formula; symmetry; case; functional; result; experiment
barium iron tantalate; P4/mmm; -; GGA-PBE; volume 13.7 Å³ per atom; -
MgZr₂N₃Cl; P4/mmm; -; PET-OMAD-S (machine-learned potential); bulk modulus 161 GPa; -
CdMnTe₂; P3̄m1; -; PET-OMat-S (machine-learned potential); energy of formation -0.18 eV per atom; -
MgSn3O4; Pm; -; HSE06@PBE; computed smallest direct gap 1.667 eV; -
C₅Si₇; P3m1; -; optB88-vdW; density of states within about 0.4 eV of the Fermi level 0.253 states/eV per atom; -
LaScS₃; R3m; external pressure of 4.5 GPa; GGA-PBE; volume 23.1 Å³ per atom; -
CsRbZrF6; P-3m1; +0.75% uniaxial strain along [1-100]; r²SCAN; mean transverse strain -0.247 %; -
BiSb₃Se₄Te₂; -; two-dimensional structure, in-plane ε_xx = ε_yy = -0.8%; HSE06@PBE; computed smallest direct gap 1.652 eV; -
4H-germanium; -; (101̄0)-plane biaxial strain: -3%; PET-MAD-S 1.6 (machine-learned potential); lowest optical phonon at the zone centre (negative if imaginary) 48.34 cm⁻¹; -
PbGeCSi; R3m; at 16 GPa; revPBE; "density of states within about 0.2 eV of the Fermi level 0.321 states/eV per atom; mean Fermi velocity 10.36 10⁵ m/s"; -
In5GaAl2N8; Cm; -; r²SCAN; volume 13.6 Å³ per atom; -
InGa₅N₆; Cm; uniaxially strained by +2% along [001]; HSE06@PBE; computed smallest direct gap 2.222 eV; -
MgZrO3; P4mm; -; GW (G₀W₀@PBEsol); computed smallest direct gap 4.191 eV; -
AgAl₅Se₈; F4̄3m; -; GGA-PBE; mean electron mass 0.09 electron masses; -
ordered In₀.₂₅Ga₀.₇₅P₀.₂₅As₀.₇₅; Pm; uniaxially strained by -0.75% along [010]; GGA-PBEsol; volume 23.2 Å³ per atom; -
CrTi₆C₄Al; P6̄m2; (0001)-plane biaxial strain: +0.5%; MACE-MPA-0 (machine-learned potential); volume 12.6 Å³ per atom; -
Cs₂CuNbSe₄; Fddd; uniaxially strained by +3% along [001]; GGA-PBEsol; computed smallest direct gap 2.015 eV; -
YLuO3; P-3m1; on the lattice of LaLuO3; GGA-PBE; "mean distance to the nearest neighbour 2.334 Å; mean distance from the Y site to its 7 nearest neighbours 2.450 Å"; -
InAlO₃; P6₃/mmc; (101̄0)-plane biaxial strain: +1%; DFT-LDA; "energy relative to the unstrained cell 1.940 meV/atom; mean in-plane stress, positive in tension 3.157 GPa"; -
ferric chloride; Pm3̄m; external pressure of 6 GPa; SCAN; largest spin moment on one atom 3.717 μB; FeCl3 (rhombohedral) at ambient pressure: ordered moment 4.3 μB (for Fe, neutron diffraction)
Pb₂Si; Imm2; uniaxially strained by -0.75% along [100]; GGA-PBE; "density of states within about 0.2 eV of the Fermi level 0.212 states/eV per atom; energy relative to the unstrained cell 0.079 meV/atom; uniaxial stress, positive in tension -0.158 GPa"; -
CoPt₂PdSi₄; Pm; -; GGA-PBE; volume 14.3 Å³ per atom; -
ScInGa₂O₆; P3̄m1; (0001)-plane biaxial strain: -1%; HSE; computed smallest direct gap 4.044 eV; -
PbSn; I4̄m2; -; GGA-PBE; volume 31.0 Å³ per atom; -